Computed values

At the HSE06 level, KICl2 (P21/c) shows a theoretical band-gap energy of 3.5 eV.
At the r²SCAN+rVV10 level, AsN2Se2 (C2/m) shows an elastic tensor component C46 of 2.3 GPa.